crystal  space group  system  functional  calculated band gap [eV]  experimental value
monoclinic Ge3SSeTe  Cm  uniaxial ε_[001] = +2.4%, ε_⊥ = 0  optB88-vdW  0.25  -
hexagonal Pd4GeSi  P-6m2  using the Ni4GeSi cell parameters  DFT-PBE  0.00  -
Ta2C3  Pnma  -  DFT-PBE  0.00  -
orthorhombic Pt7Si4  Imm2  -  WC  0.00  -
InAlN2  P3m1  -  PBE+D3(BJ)  0.97  Al0.5In0.5N (alloy, wurtzite, P63mc): optical gap 2.56 eV (film, sputtered on sapphire, degenerate n-type 10^20-10^21 cm-3, Burstein-Moss shifted)
trigonal YLuO3  P3m1  (11-20) in-plane biaxial strain of +1%  DFT-PBE  4.18  -
tetragonal RuIn3  P42/mnm  +3% strain applied along the [001] axis  HSE06@PBE  0.69  -
BaSr2O3  P-3m1  -  HSE06@PBE  4.30  -